Calculated properties

At the r²SCAN+U+rVV10 level, CoHfSnO6 (space group P21212) shows a density of 7.61 g/cm^3 and a signed distance to the hull of all other phases (positive above) of 113 meV atom⁻¹.
At the r²SCAN+U level, hexagonal CoInO3 (space group P6_3mc, No. 186) shows a density of 6.53 g/cm^3 and a signed distance to the hull of all other phases (positive above) of 115 meV atom⁻¹.
According to GGA-PBEsol, cubic TiCo6Ga (space group Fm-3m, No. 225) has a density of 8.79 g/cm^3, a signed distance to the hull of all other phases (positive above) of 136 meV atom⁻¹ and an electronic density of states at the Fermi level N(EF) of 1.47 per eV per atom.
According to r²SCAN+rVV10, Pb4ZrTi3O12 (space group I4mm) has a density of 7.98 g/cm^3, a signed distance to the hull of all other phases (positive above) of 15 meV atom⁻¹ and an atomisation energy per atom of 6.00 eV per atom.
According to r²SCAN+U, rhombohedral copper(III) oxide (Cu2O3) (space group R-3c, No. 167) has a density of 6.18 g/cm^3 and a signed distance to the hull of all other phases (positive above) of 168 meV atom⁻¹.
According to r2SCAN meta-GGA, MgSc2GaZrN5 (space group P3m1) has a density of 4.81 g/cm^3, a signed distance to the hull of all other phases (positive above) of 63 meV atom⁻¹ and an atomisation energy per atom of 5.81 eV per atom.
According to r²SCAN+rVV10, monoclinic V2OS3 (space group Cc, No. 9) has a density of 3.51 g/cm^3, a signed distance to the hull of all other phases (positive above) of 84 meV atom⁻¹, an atomisation energy per atom of 5.05 eV per atom and an electronic density of states at the Fermi level N(EF) of 0.06 per eV per atom.
At the r²SCAN+rVV10 level, LiAt (space group P63mc) shows a density of 5.09 g/cm^3 and a signed distance to the hull of all other phases (positive above) of 10 meV atom⁻¹.
According to r²SCAN+rVV10, trigonal Pt2TeSe4 (space group P3m1, No. 156) has a density of 8.83 g/cm^3, a signed distance to the hull of all other phases (positive above) of 26 meV atom⁻¹, an atomisation energy per atom of 4.01 eV per atom and an electronic density of states at the Fermi level N(EF) of 0.19 per eV per atom.
According to r2SCAN meta-GGA, CoAl2 (space group Fm-3m) has a density of 4.24 g/cm^3, an atomisation energy per atom of 4.16 eV per atom and an electronic density of states at the Fermi level N(EF) of 0.627 per eV per atom.
According to r²SCAN+rVV10, triclinic PdIn2SiSe6 (space group P-1, No. 2) has a density of 5.50 g/cm^3, a signed distance to the hull of all other phases (positive above) of 67 meV atom⁻¹ and an atomisation energy per atom of 3.57 eV per atom.
According to r2SCAN meta-GGA, Cu3MnGa2Se6 (space group Fdd2) has a density of 5.41 g/cm^3, a signed distance to the hull of all other phases (positive above) of 5 meV atom⁻¹, an atomisation energy per atom of 3.55 eV per atom and an electronic density of states at the Fermi level N(EF) of 0.25 per eV per atom.